Simulation summary

When the (110) surface of Y4HfN5 in I4/m (16.0 Å film) is calculated with DFT-HSE06, the computed bandgap energy is 0.0 eV.
We ran HISS on Sn5AgSb4(100) in No. 139 (12.0 Å film) and found that its computed bandgap energy is 0.0 eV.